Relaxed structures from a DFT study of interstitial Cu at the threading screw (c-type) dislocation in ZnO (P63mc)

They can include metastable forms and reference structures, such as a clean host or a free molecule. Learned potentials proposed many of the starting structures, and made any amorphous part.

The defect in the dipole's cell (CuO336Zn336, net moment 0.8 μB), relaxed in r2SCAN:
673
Lattice="17.7143 -19.567 2.6031 20.9673 19.567 -2.603 0 0 10.4225" pbc="T T T"
O 27.649 12.114 -1.494
O 18.049 12.103 -1.407
O 16.465 14.874 -1.422
O 21.233 12.129 -1.276
O 24.445 12.132 -1.304
O 19.622 14.962 -1.188
Zn 14.751 10.242 -1.057
O 22.843 14.952 -1.125
Zn 27.701 10.236 -0.912
Zn 16.384 12.988 -0.871
O 21.22 17.768 -0.884
Zn 16.386 7.481 -0.847
Zn 26.07 7.454 -0.757
Zn 18.001 10.237 -0.793
Zn 19.6 7.441 -0.657
Zn 21.221 10.252 -0.677
Zn 24.458 10.254 -0.714
Zn 26.091 13.04 -0.713
Zn 19.607 13.06 -0.664
Zn 17.976 4.654 -0.564
Zn 22.837 7.454 -0.624
Zn 22.844 13.05 -0.609
Zn 17.974 15.862 -0.594
Zn 21.212 4.661 -0.45
Zn 24.456 4.662 -0.487
Zn 21.224 15.844 -0.438
Zn 19.601 1.882 -0.207
Zn 22.823 1.882 -0.174
O 32.307 1.858 -0.217
O 5.135 4.656 -0.126
Zn 17.928 -0.895 0.119
Zn 21.185 -0.901 0.133
Zn 1.889 0.9 0.059
Zn 5.123 0.889 0.074
Zn 34.025 0.892 0.115
Zn 37.328 0.893 0.077
O 8.306 4.777 0.08
Zn 14.59 -0.89 0.194
Zn 24.422 -0.892 0.21
Zn 8.316 0.844 0.18
O 9.767 2.129 0.166
O 34.004 4.62 0.163
O 29.149 -2.076 0.341
Zn 27.629 -0.845 0.419
O 9.991 7.462 0.427
Zn 16.338 -3.667 0.528
Zn 6.731 3.663 0.488
Zn 26.029 -3.671 0.635
O 11.645 4.648 0.607
O 11.592 10.263 0.586
O 30.934 -4.639 0.745
O 30.767 4.602 0.689
Zn 11.535 1.533 0.751
O 13.21 7.466 0.795
Zn 13.126 -3.595 0.859
Zn 32.46 3.579 0.865
Zn 9.827 3.922 0.923
Zn 8.28 6.577 0.859
O 29.238 7.429 0.926
O 14.806 10.27 0.923
Zn 27.603 -6.564 0.992
Zn 30.855 -1.513 0.986
O 8.278 -4.623 1.081
Zn 29.145 -3.876 1.127
O 32.719 -1.981 1.106
O 13.441 1.994 1.084
O 14.826 4.694 1.148
O 16.419 7.466 1.131
O 27.632 10.234 1.067
O 16.411 13.081 1.104
Zn 11.562 -6.507 1.238
O 9.953 -1.725 1.193
O 27.598 4.631 1.221
Zn 11.535 6.524 1.225
O 26.011 7.446 1.218
O 18.019 10.269 1.183
Zn 30.916 6.467 1.338
O 19.605 7.434 1.321
O 21.215 10.269 1.302
O 24.421 10.274 1.264
O 19.617 13.101 1.315
O 26.04 13.085 1.268
Zn 9.95 -9.332 1.377
Zn 30.857 -6.53 1.35
O 5.101 -4.62 1.39
O 17.982 4.607 1.416
O 22.814 7.445 1.356
Zn 13.135 9.335 1.397
O 22.825 13.087 1.369
O 18.011 15.927 1.387
Zn 9.971 -3.701 1.501
O 29.158 1.779 1.508
O 21.199 4.617 1.529
O 24.42 4.621 1.495
Zn 29.303 9.302 1.54
O 21.225 15.896 1.539
Zn 8.349 -6.519 1.608
O 6.713 -1.816 1.565
O 35.69 -1.759 1.622
Zn 14.741 12.131 1.553
Zn 32.5 -3.843 1.695
O 3.497 -1.81 1.713
O 16.34 1.765 1.679
O 25.992 1.817 1.727
Zn 13.139 3.822 1.663
Zn 29.292 3.784 1.729
Zn 27.675 6.538 1.74
Zn 14.748 6.583 1.665
Zn 16.364 9.344 1.709
Zn 27.665 12.075 1.745
O 19.571 1.805 1.774
O 22.798 1.812 1.807
Zn 26.055 9.321 1.812
Zn 17.985 12.128 1.826
Zn 16.364 14.927 1.789
Zn 17.964 6.516 1.915
Zn 19.595 9.318 1.895
Zn 22.827 9.329 1.935
Zn 24.449 12.127 1.928
Zn 6.758 -3.746 1.992
O 1.885 0.982 2.039
Zn 16.323 3.718 2.008
Zn 21.204 6.525 2.029
Zn 24.44 6.532 1.985
Zn 21.209 12.127 1.956
Zn 19.585 14.932 2.045
O 17.92 -0.998 2.103
O 21.196 -0.982 2.116
O 5.144 0.981 2.061
O 37.297 0.998 2.054
O 33.928 1.091 2.137
Zn 26.067 3.757 2.128
Zn 22.834 14.914 2.107
Zn 3.507 -3.735 2.151
O 14.559 -1.053 2.226
O 24.47 -0.982 2.197
Zn 34.009 -0.917 2.241
Zn 11.067 -0.659 2.248
O 8.36 1.006 2.179
Zn 19.568 3.733 2.203
Zn 22.814 3.739 2.236
Zn 8.265 -0.932 2.264
Zn 14.615 0.956 2.299
Zn 21.214 17.694 2.349
O 19.597 -14.909 2.408
O 19.571 -3.756 2.387
O 22.827 -3.75 2.433
Zn 5.124 -0.96 2.419
O 27.738 -1.001 2.421
Zn 37.307 -0.944 2.43
Zn 30.372 0.621 2.38
O 16.327 -14.909 2.48
O 16.317 -3.76 2.507
Zn 1.88 -0.949 2.451
Zn 17.941 0.942 2.476
Zn 21.176 0.948 2.529
Zn 27.509 0.939 2.5
O 6.756 3.754 2.478
O 17.966 -12.131 2.609
O 21.215 -12.116 2.591
O 19.588 -9.326 2.637
O 17.961 -6.535 2.615
O 21.203 -6.527 2.575
O 26.077 -3.744 2.622
Zn 24.395 0.959 2.555
O 24.429 -12.074 2.722
O 16.347 -9.349 2.745
O 22.821 -9.303 2.683
O 24.454 -6.526 2.695
O 11.542 1.105 2.688
O 14.709 -12.132 2.791
O 14.72 -6.584 2.812
O 13.077 -3.808 2.846
Zn 19.556 -1.834 2.824
Zn 3.511 1.829 2.775
Zn 35.68 1.833 2.811
O 32.433 3.838 2.842
O 8.348 6.565 2.834
O 26.073 -9.322 2.883
Zn 16.285 -1.814 2.862
Zn 22.811 -1.83 2.87
Zn 6.725 1.823 2.898
O 9.951 3.845 2.875
Zn 17.978 -15.876 2.968
Zn 21.214 -15.886 2.968
O 13.094 -9.337 3.005
O 27.682 -6.533 2.971
Zn 26.049 -1.822 3.044
O 30.923 -1.109 2.958
O 9.982 9.318 3.034
Zn 14.745 -15.887 3.115
O 11.457 -12.141 3.108
Zn 17.965 -4.629 3.132
Zn 21.188 -4.627 3.092
O 29.281 -3.762 3.097
Zn 5.106 4.632 3.095
Zn 19.599 -13.083 3.162
Zn 22.814 -13.084 3.222
Zn 19.59 -7.447 3.235
O 11.488 -6.521 3.218
Zn 24.412 -4.625 3.207
Zn 9.821 1.913 3.205
O 11.596 6.493 3.207
Zn 16.372 -13.087 3.257
Zn 17.992 -10.279 3.29
Zn 21.203 -10.263 3.264
Zn 16.388 -7.471 3.347
Zn 22.802 -7.429 3.28
O 30.92 -6.495 3.332
Zn 14.771 -4.686 3.318
Zn 34.143 4.683 3.342
O 30.844 6.493 3.321
Zn 24.401 -10.23 3.397
O 9.881 -9.328 3.355
Zn 13.194 -1.946 3.41
Zn 32.609 1.975 3.374
Zn 8.255 4.678 3.387
O 13.198 9.29 3.377
Zn 13.139 -13.098 3.496
Zn 14.764 -10.274 3.469
Zn 26.01 -7.45 3.478
Zn 27.576 -4.657 3.532
O 9.768 -3.848 3.47
Zn 29.213 -1.861 3.529
O 29.245 9.302 3.52
O 14.811 12.102 3.531
Zn 13.162 -7.468 3.639
O 8.251 -6.558 3.588
O 13.134 3.576 3.63
O 14.782 6.454 3.639
Zn 9.921 7.444 3.645
Zn 27.638 -10.241 3.659
O 32.52 -3.646 3.661
O 29.091 3.883 3.671
O 27.59 6.57 3.718
O 16.406 9.281 3.686
O 27.631 12.101 3.723
Zn 11.549 -10.287 3.783
Zn 29.243 -7.434 3.788
Zn 11.544 -4.636 3.812
O 26.014 9.332 3.789
Zn 11.532 10.251 3.82
O 18.036 12.096 3.801
O 16.467 14.897 3.762
Zn 11.473 4.637 3.86
Zn 30.913 4.609 3.909
O 17.995 6.46 3.894
O 19.622 9.283 3.872
O 22.823 9.306 3.914
O 21.229 12.125 3.935
O 24.438 12.146 3.907
Zn 9.949 -7.47 4.005
Zn 30.836 -4.643 3.97
O 6.684 -3.653 3.982
O 11.349 -1.386 3.965
O 30.716 1.537 3.981
O 16.364 3.64 3.986
O 21.21 6.478 4.006
O 24.412 6.484 3.965
Zn 13.117 7.436 4.044
O 19.626 14.946 4.026
O 3.472 -3.676 4.13
O 26.011 3.664 4.117
Zn 29.31 7.438 4.138
O 22.846 14.955 4.087
O 8.191 -0.796 4.245
O 34.067 -0.794 4.239
O 19.583 3.673 4.18
O 22.8 3.674 4.214
Zn 14.746 10.234 4.156
Zn 9.561 -2.153 4.339
O 14.599 0.836 4.296
Zn 14.678 4.603 4.339
Zn 27.688 10.225 4.308
Zn 16.375 13.014 4.32
O 21.231 17.759 4.33
Zn 8.274 -4.772 4.363
Zn 32.343 -1.79 4.352
O 1.868 -0.889 4.43
O 5.072 -0.879 4.398
O 37.318 -0.879 4.407
Zn 12.748 1.72 4.357
Zn 16.342 7.427 4.36
Zn 17.979 10.226 4.412
O 27.525 0.826 4.468
O 17.926 0.886 4.452
O 21.176 0.892 4.507
O 24.392 0.883 4.532
Zn 28.901 2.18 4.543
Zn 27.578 4.801 4.519
Zn 26.025 7.497 4.465
Zn 21.206 10.248 4.534
Zn 24.437 10.272 4.5
Zn 19.597 13.045 4.546
Zn 26.084 13.052 4.5
Zn 5.106 -4.657 4.616
Zn 17.926 4.636 4.65
Zn 19.576 7.435 4.55
Zn 22.813 7.458 4.589
Zn 22.834 13.054 4.604
Zn 17.977 15.835 4.631
Zn 24.415 4.667 4.721
O 16.346 -1.879 4.85
O 19.593 -1.875 4.805
Zn 35.649 -1.852 4.819
O 3.56 1.881 4.755
Zn 16.227 1.851 4.807
O 35.804 1.924 4.784
Zn 21.182 4.658 4.76
Zn 21.224 15.838 4.773
O 17.968 -15.8 4.947
O 21.222 -15.813 4.947
Zn 6.685 -1.876 4.887
O 22.858 -1.875 4.851
O 6.846 1.863 4.881
Zn 3.481 -1.882 4.952
O 26.163 -1.862 5.031
Zn 19.536 1.875 4.996
Zn 22.778 1.885 5.048
Zn 25.979 1.904 5.044
O 14.713 -15.784 5.088
O 19.604 -13.032 5.14
O 17.964 -4.649 5.11
O 21.219 -4.647 5.072
O 10.177 1.88 5.136
O 5.172 4.647 5.077
O 16.353 -13.026 5.234
O 22.84 -13.027 5.202
O 21.221 -10.233 5.243
O 19.598 -7.441 5.214
O 24.486 -4.64 5.19
O 17.989 -10.253 5.267
O 16.382 -7.485 5.323
O 22.844 -7.428 5.259
O 14.788 -4.778 5.297
Zn 17.971 -0.891 5.325
Zn 21.212 -0.9 5.342
Zn 1.932 0.902 5.267
Zn 5.178 0.89 5.29
Zn 37.4 0.901 5.272
O 32.838 2.2 5.311
O 34.172 4.818 5.319
Zn 17.977 -17.727 5.369
O 14.733 -10.227 5.445
O 24.453 -10.221 5.373
O 13.324 -2.133 5.385
Zn 24.468 -0.894 5.411
Zn 14.773 -0.847 5.407
Zn 8.518 0.881 5.382
Zn 34.257 0.876 5.356
O 8.422 4.65 5.356
O 13.112 -12.984 5.469
O 26.085 -7.443 5.455
O 27.729 -4.639 5.505
Zn 19.601 -14.938 5.64
O 13.099 -7.462 5.621
Zn 19.593 -3.677 5.621
O 29.543 -1.782 5.559
Zn 27.758 -0.847 5.608
O 10.006 7.447 5.624
Zn 16.375 -14.937 5.726
Zn 16.359 -3.666 5.718
Zn 22.826 -3.681 5.663
Zn 6.756 3.659 5.719
Zn 18 -12.135 5.843
Zn 21.209 -12.118 5.823
O 11.491 -10.263 5.764
O 29.32 -7.457 5.767
Zn 17.992 -6.482 5.84
Zn 21.206 -6.479 5.809
O 11.445 -4.651 5.809
O 11.639 4.644 5.832
O 11.592 10.247 5.799
Zn 19.602 -9.301 5.869
Zn 22.809 -9.286 5.92
Zn 24.432 -6.477 5.929
O 30.948 -4.666 5.944
Zn 26.051 -3.66 5.872
Zn 31.053 1.494 5.875
O 30.803 4.647 5.908
Zn 14.786 -12.111 6.009
Zn 24.4 -12.096 5.969
Zn 16.403 -9.335 5.978
O 9.876 -7.468 5.987
Zn 11.553 -1.549 5.961
O 13.2 7.442 6.02
Zn 26.034 -9.305 6.113
Zn 14.809 -6.583 6.063
Zn 13.262 -3.928 6.137
Zn 9.968 3.58 6.066
Zn 32.639 3.964 6.127
Zn 8.336 6.489 6.052
O 29.231 7.466 6.124
O 14.805 10.247 6.133
Zn 13.162 -9.333 6.234
Zn 27.65 -6.497 6.192
Zn 29.274 -3.66 6.245
Zn 11.559 -12.139 6.348
O 8.258 -4.699 6.338
O 9.648 -1.999 6.283
O 14.807 4.61 6.311
O 16.405 7.434 6.336
O 27.643 10.28 6.287
O 16.442 13.011 6.298
Zn 11.552 -6.53 6.42
O 32.56 -1.859 6.368
O 13.13 1.711 6.425
O 26.014 7.472 6.442
O 18.025 10.233 6.388
O 29.11 1.939 6.482
O 27.613 4.685 6.491
Zn 11.522 6.493 6.462
Zn 30.907 6.524 6.538
O 19.611 7.425 6.529
O 21.223 10.265 6.514
O 24.426 10.285 6.478
O 19.628 13.088 6.526
O 26.054 13.104 6.479
Zn 9.953 -9.338 6.584
Zn 30.852 -6.524 6.589
O 5.101 -4.608 6.596
O 17.985 4.612 6.633
O 22.821 7.444 6.568
Zn 13.135 9.314 6.607
O 22.835 13.092 6.582
O 18.022 15.913 6.62
Zn 13.114 3.687 6.728
O 21.212 4.614 6.74
O 24.434 4.616 6.701
Zn 32.491 -3.782 6.796
O 35.707 -1.807 6.807
O 16.372 1.81 6.804
Zn 14.737 6.506 6.836
Zn 29.308 9.333 6.752
Zn 14.749 12.111 6.751
O 21.241 15.896 6.752
Zn 8.338 -6.588 6.857
Zn 9.944 -3.831 6.86
O 3.508 -1.806 6.934
O 6.744 -1.77 6.86
Zn 30.886 -1.045 6.938
Zn 16.362 9.315 6.91
O 19.587 1.81 6.978
O 22.829 1.809 7.027
O 26.081 1.785 7.014
Zn 29.31 3.8 6.954
Zn 27.684 6.591 6.981
Zn 26.068 9.353 7.029
Zn 18.013 12.082 7.038
Zn 16.431 14.818 7.024
Zn 17.965 6.52 7.124
Zn 19.607 9.305 7.106
Zn 22.838 9.329 7.147
Zn 24.467 12.141 7.14
Zn 6.759 -3.722 7.193
O 1.94 0.979 7.248
Zn 16.325 3.739 7.23
Zn 21.212 6.522 7.24
Zn 24.45 6.529 7.194
Zn 21.225 12.123 7.168
O 18.035 -17.669 7.346
O 17.951 -0.984 7.313
O 21.212 -0.978 7.324
O 5.192 0.993 7.273
O 34.306 0.987 7.327
O 37.41 0.984 7.255
Zn 26.082 3.742 7.333
Zn 19.611 14.919 7.254
Zn 22.855 14.92 7.318
Zn 3.509 -3.731 7.369
O 14.728 -1.016 7.408
O 24.473 -0.987 7.393
Zn 34.045 -0.945 7.421
O 8.547 1.048 7.415
Zn 19.577 3.736 7.407
Zn 8.463 -0.96 7.487
Zn 12.026 0.63 7.473
Zn 14.821 0.921 7.496
Zn 22.829 3.738 7.452
O 19.627 -14.907 7.619
O 22.836 -3.751 7.642
O 19.589 -3.748 7.601
O 27.777 -1.004 7.611
Zn 37.305 -0.952 7.62
Zn 5.135 -0.946 7.646
O 31.362 0.747 7.553
Zn 21.241 17.698 7.555
O 16.374 -14.894 7.704
O 16.336 -3.756 7.708
Zn 1.885 -0.949 7.664
Zn 17.957 0.957 7.671
Zn 21.196 0.952 7.735
Zn 27.809 1.004 7.657
O 6.777 3.754 7.698
O 17.992 -12.121 7.821
O 21.238 -12.122 7.802
O 19.603 -9.325 7.848
O 17.976 -6.531 7.821
O 21.214 -6.531 7.786
O 26.081 -3.738 7.849
Zn 24.448 0.954 7.759
O 24.473 -12.122 7.944
O 22.84 -9.32 7.897
O 24.457 -6.527 7.907
O 11.541 -1.131 7.908
O 14.768 -12.057 7.987
O 16.374 -9.322 7.955
O 14.742 -6.568 8.04
Zn 19.581 -1.826 8.041
Zn 3.558 1.836 7.984
Zn 6.818 1.807 8.046
O 8.364 6.572 8.027
O 26.077 -9.338 8.09
O 13.138 -3.854 8.089
Zn 16.363 -1.826 8.135
Zn 22.823 -1.829 8.081
Zn 35.867 1.843 8.097
Zn 32.8 1.918 8.148
O 10.016 3.796 8.054
O 32.496 3.83 8.095
Zn 18.009 -15.877 8.182
Zn 21.242 -15.886 8.177
O 13.103 -9.314 8.215
O 27.682 -6.564 8.167
O 29.298 -3.802 8.226
Zn 26.062 -1.795 8.224
Zn 14.774 -15.884 8.306
O 11.478 -12.105 8.335
Zn 17.986 -4.628 8.333
Zn 21.201 -4.63 8.303
Zn 5.128 4.625 8.318
Zn 19.617 -13.083 8.374
Zn 22.832 -13.095 8.437
Zn 19.601 -7.448 8.446
O 11.487 -6.498 8.403
Zn 24.419 -4.626 8.424
Zn 13.268 -1.925 8.436
O 11.596 6.507 8.443
Zn 16.39 -13.071 8.46
Zn 18.006 -10.273 8.505
Zn 21.214 -10.269 8.476
Zn 22.812 -7.442 8.49
Zn 8.321 4.671 8.523
O 30.838 6.456 8.523
Zn 24.419 -10.268 8.602
O 9.882 -9.291 8.566
Zn 16.412 -7.458 8.574
O 30.913 -6.517 8.568
Zn 14.833 -4.684 8.604
Zn 9.905 1.934 8.616
Zn 34.203 4.669 8.614
O 13.2 9.309 8.587
Zn 13.211 -12.964 8.737
Zn 14.789 -10.22 8.688
Zn 26.01 -7.465 8.68
Zn 27.601 -4.682 8.693
O 13.32 3.835 8.697
O 29.25 9.285 8.731
O 14.818 12.108 8.734
Zn 13.164 -7.445 8.84
O 8.3 -6.461 8.832
O 32.602 -3.848 8.78
O 9.946 -3.59 8.829
Zn 29.084 -1.95 8.783
O 14.835 6.545 8.817
Zn 27.638 -10.263 8.868
Zn 9.919 7.445 8.867
O 16.424 9.319 8.89
Zn 11.552 -10.245 8.997
Zn 29.235 -7.452 9.004
O 30.953 -1.342 8.99
O 29.237 3.59 8.953
Zn 11.544 4.622 9.033
O 27.643 6.485 8.955
O 26.038 9.305 9.004
Zn 11.528 10.245 9.03
Zn 11.611 -4.644 9.064
Zn 30.962 4.586 9.126
O 18.015 6.475 9.106
O 19.634 9.287 9.085
O 22.834 9.304 9.125
Zn 9.966 -7.44 9.238
Zn 30.837 -4.642 9.168
O 6.718 -3.645 9.171
O 11.745 1.365 9.185
O 16.404 3.645 9.22
O 21.228 6.48 9.217
O 24.432 6.478 9.171
Zn 13.135 7.45 9.235
O 3.498 -3.673 9.347
O 26.039 3.66 9.313
O 34.162 -0.811 9.433
O 19.616 3.674 9.387
O 22.83 3.677 9.43
Zn 29.329 7.427 9.372
Zn 8.399 -4.612 9.532
Zn 10.311 -1.731 9.549
O 8.475 -0.837 9.486
O 14.906 0.785 9.477
Zn 6.738 -7.429 9.555
Zn 32.727 -2.103 9.552
O 1.899 -0.89 9.644
O 5.154 -0.888 9.622
O 37.349 -0.872 9.606
Zn 13.531 2.139 9.563
Zn 14.81 4.76 9.597
Cu 31.283 0.376 9.667
O 27.685 0.833 9.683
O 18.019 0.875 9.65
O 21.219 0.887 9.713
O 24.436 0.875 9.738
Zn 27.696 4.664 9.669
Zn 5.15 -4.636 9.83
Zn 6.847 -1.855 9.991
O 19.561 -1.876 10.022
O 3.511 1.881 9.965
O 6.75 1.88 10.034
Zn 29.244 1.945 9.974
O 16.266 -1.868 10.119
O 22.826 -1.879 10.063
Zn 35.715 -1.855 10.058
Zn 16.402 1.87 10.13
O 35.658 1.884 10.077
O 17.995 -15.801 10.165
O 21.242 -15.807 10.157
Zn 3.534 -1.872 10.153
O 26.085 -1.869 10.215
Zn 26.063 1.88 10.156
O 14.745 -15.794 10.301
O 17.932 -4.645 10.315
O 21.196 -4.648 10.283
O 16.355 -13.013 10.442
O 19.603 -13.022 10.353
O 22.84 -13.035 10.415
O 19.577 -7.436 10.426
O 24.453 -4.651 10.404
O 12.94 -1.889 10.366
O 17.971 -10.234 10.482
O 21.211 -10.233 10.454
O 16.337 -7.442 10.55
O 22.825 -7.433 10.468
Zn 18.053 -17.726 10.593
O 24.439 -10.235 10.578
O 14.677 -4.659 10.574
O 13.125 -13.006 10.714
O 14.725 -10.224 10.666
O 26.047 -7.479 10.659
O 27.643 -4.74 10.676
O 27.692 -10.251 10.849
O 13.08 -7.457 10.819
Zn 19.57 -3.681 10.831
Zn 16.403 -14.921 10.918
Zn 19.625 -14.928 10.851
Zn 22.803 -3.684 10.875
Zn 21.214 -12.117 11.034
O 11.486 -10.268 10.976
O 29.306 -7.458 10.987
Zn 21.193 -6.481 11.019
O 11.453 -4.655 11.036
Zn 18 -12.119 11.053
Zn 19.595 -9.296 11.081
Zn 22.804 -9.291 11.127
Zn 17.975 -6.475 11.06
Zn 24.415 -6.486 11.137
Zn 14.797 -12.102 11.238
Zn 24.41 -12.113 11.167
Zn 16.385 -9.302 11.193
O 9.885 -7.458 11.214
Zn 26.016 -9.332 11.325
Zn 14.75 -6.502 11.26
Zn 13.153 -9.32 11.448
Zn 11.55 -12.146 11.55
O 17.972 -17.68 12.573
